Au in Fm-3m, no. 225, freestanding 2.05-nm-diameter nanowire oriented along the [110] direction, 55 atoms per unit cell, T = 300 K, transport along the wire axis
functional: RPBE on rescaled r2SCAN geometries
remark: not checked against measurements
ballistic conductance (Fermi level shifted by -0.2 eV): 37.4 G₀
ballistic conductance (Fermi level shifted by -0.1 eV): 37.0 G₀
ballistic conductance (Fermi level shifted by +0.1 eV): 37.5 G₀
ballistic conductance (Fermi level shifted by +0.2 eV): 38.4 G₀